Simulation summary

r2SCAN50 gives zinc blende CdS (uniaxial strain ∥ [001]: -0.5%) a calculated smallest valence-to-conduction band gap at the same k-point of 4.579 eV. Experiment gives unstrained CdS (β, zincblende, F-43m) a band gap of 2.5 eV.
evGW0@r2SCAN gives In2Al3As5 [R3m] a calculated smallest valence-to-conduction band gap at the same k-point of 1.725 eV.